{"formula": "Fe5Co2", "sg": "R-3m, No. 166", "case": "(0001) face, 11.3 Å thick film", "xc": "DFT (r2SCAN)", "work function [eV]": 3.65}
{"formula": "Rh2Si", "sg": "Pnma, No. 62", "case": "(100) face, 5.4 Å thick film", "xc": "DFT (r2SCAN)", "mean distance to the nearest neighbour [Å]": 2.434, "distance between the film's outermost nuclei [Å]": 4.766, "shortest distance between two atoms [Å]": 2.376}